First-principles data

r²SCAN+rVV10 shifted to the HSE06 gap predicts that Rb$_3$CuSe$_2$ in R$\bar{3}$c has a photon energy at which the direct absorption coefficient reaches 1 μm⁻¹ of 3.70 eV, a calculated energy difference ΔE (absorption onset minus band gap) of 0.85 eV, a photon energy at which the direct absorption coefficient reaches 10 μm⁻¹ of 4.10 eV, a direct absorption coefficient at 589 nm of 0.00 per μm and an ideal PCE at 0.5 μm absorber thickness (direct transitions only) of 1.1 %. DFT (r2SCAN) predicts that BaCu$_2$GeSeS$_3$ in P1 has an effective mass of holes at an angle of 9° to [1$\bar{1}$1] of 0.49 m₀, an effective mass of holes at an angle of 10° to [10$\bar{1}$] of 0.72 m₀ and a hole mass m$_h$ at 7° off the b-axis of 1.2 m₀. DFT (r2SCAN) predicts that La$_2$Ni$_6$Al in P$\bar{3}$m1 has an interband contribution to ε$_2$ at 3 eV of 14 and an interband contribution to ε$_2$ at 5 eV of 8.4. r²SCAN+rVV10 predicts that C$_3$H$_4$N$_4$O in P2$_1$/c has a principal component of the electric field gradient at the oxygen site of -12.6 ×10²¹ V/m², an oxygen electric field gradient (EFG) asymmetry parameter of 0.70, an O quadrupolar coupling magnitude of 7.77 MHz and a highest ν$_{NQR}$(O) of 2.16 MHz. DFT (r2SCAN) gives YAu$_3$Zn$_2$ in P6$_3$/mmc a volume per atom of 18.5 Å^3/atom. r²SCAN+U gives CuFeAlO$_4$ in P2$_1$ a largest sphere-integrated spin magnetisation of 3.78 μ_B and an E(best non-AM order) − E(best AM order) of -1.7 meV per magnetic atom. DFT (r2SCAN) gives SrRh6SbAs3 in P-6m2 a reflectance at 450 nm of 50 %, a reflectance at 550 nm of 55 %, a reflectance at 633 nm of 51 % and a reflectance at 650 nm of 51 %. DFT (r2SCAN) predicts that Y2Rh5CuSi2 in P4/mbm has an interband contribution to ε$_2$ at 3 eV of 12 and an interband contribution to ε$_2$ at 5 eV of 9.0. r²SCAN+rVV10 gives C12H16CuN4O4 in P21/c a B/G ratio of 2.67, a longitudinal wave speed c$_L$ of 4.16 km s⁻¹, a shear-wave speed c$_s$ of 2.08 km s⁻¹, an average sound velocity of 2.33 km s⁻¹, a Debye temperature of 332 K and an amorphous limit of the lattice thermal conductivity of 1.1 W/(m·K). DFT (r2SCAN) predicts that Zr$_6$Ni$_2$N in C2/m (remark: metallic, and in good metals electrons carry most of the heat) has a B/G ratio of 2.36, a longitudinal wave speed c$_L$ of 5.36 km s⁻¹, a shear-wave speed c$_s$ of 2.79 km s⁻¹, an average sound velocity of 3.12 km s⁻¹, a Debye temperature of 354 K and an amorphous limit of the lattice thermal conductivity of 0.89 W/(m·K). DFT (r2SCAN) gives MnScSe3 in R-3 a shear modulus of 24.3 GPa, an elastic modulus of 64.8 GPa, a negative ratio of transverse to axial strain of 0.34, a ρ$_{calc}$ of 4.94 g/cm^3, a B of 65.8 GPa and a Ranganathan–Ostoja-Starzewski anisotropy index of 0.33. DFT (r2SCAN) gives La3Mg2Pd3In in Amm2 a width of the hyperbolic frequency range of 0.00 eV and an average interband ε₂ between 800 and 2500 nm of 39. DFT (r2SCAN) predicts that Ca$_2$Ni$_3$RhSi$_4$ in P$\bar{4}$m2 has a mean atoms-in-molecules (AIM) charge on Ca of 1.37 e, a mean atoms-in-molecules (AIM) charge on Ni of -0.71 e, a mean atoms-in-molecules (AIM) charge on Rh of -1.17 e and a mean atoms-in-molecules (AIM) charge on Si of 0.14 e. DFT (r2SCAN) gives Ge(NH$_3$)$_2$F$_4$ in P2$_1$/c a r2SCAN E$_g$ w/o SOC of 6.76 eV. DFT (r2SCAN) gives Cu$_4$MnTe$_4$ in I$\bar{4}$2m (remark: metallic, and in good metals electrons carry most of the heat) a B/G ratio of 2.70, a longitudinal wave speed c$_L$ of 3.61 km s⁻¹, a shear-wave speed c$_s$ of 1.80 km s⁻¹, an average sound velocity of 2.02 km s⁻¹, a Debye temperature of 210 K and an amorphous limit of the lattice thermal conductivity of 0.49 W/(m·K). r²SCAN+rVV10 predicts that N$_2$S$_3$O$_5$ in P2$_1$/c has a volume per atom of 13.9 Å^3/atom. DFT (r2SCAN) predicts that Cu$_{12}$Ga$_3$Si in P4/mmm has a shear modulus of 53.1 GPa, an elastic modulus of 143 GPa, a negative ratio of transverse to axial strain of 0.34, a ρ$_{calc}$ of 8.64 g/cm^3, a B of 153 GPa and a Ranganathan–Ostoja-Starzewski anisotropy index of 1.7. DFT (r2SCAN) gives Nb$_3$S in I$\bar{4}$2m an interband contribution to ε$_2$ at 3 eV of 22 and an interband contribution to ε$_2$ at 5 eV of 11. r²SCAN + SOC predicts that Sr$_4$SiP$_4$ in P$\bar{4}$3n has a VB spin splitting of 0.00 meV and a conduction-band spin splitting of 0.00 meV. DFT (r2SCAN) gives Y$_6$AgAl$_5$ in Cmmm a C44 of 63.8 GPa, a C55 of 65.1 GPa and a C66 of 11.0 GPa. DFT (r2SCAN) gives Ta$_2$Ir$_2$InSb in I$\bar{4}$2d an In quadrupolar coupling magnitude of 16.0 MHz, a highest ν$_{NQR}$(In) of 2.67 MHz, a principal component of the electric field gradient at the antimony site of 1.17 ×10²¹ V/m², an antimony electric field gradient (EFG) asymmetry parameter of 0.00, a Sb quadrupolar coupling magnitude of 15.4 MHz and a highest ν$_{NQR}$(Sb) of 4.62 MHz. r²SCAN+rVV10 gives Sr$_2$TeAt$_2$ in P$\bar{3}$m1 a m$_h$* (ab plane) of 1.2 m₀ and a hole effective mass along c of 0.50 m₀. DFT (r2SCAN) gives Cu$_3$Zn$_2$Al$_8$ in Cmmm a ΔE$_f$ of -0.07 eV per atom. DFT (r2SCAN) predicts that Mg$_2$ZrIn$_4$Sn in I4/mmm has a 4d orbital population per Zr atom (occupied states) of 3.3, a centroid of the occupied Zr 4d PDOS (E$_F$ = 0) of -1.62 eV, a 5s orbital population per In atom (occupied states) of 1.3, a centroid of the occupied In 5s PDOS (E$_F$ = 0) of -5.50 eV, a 5p orbital population per In atom (occupied states) of 2.3 and a centroid of the occupied In 5p PDOS (E$_F$ = 0) of -3.25 eV.